Formula	Space group	Method	V/N [Å³ per atom]
CdPb4S2Te3	Cm, No. 8	HSE06 hybrid DFT	30.7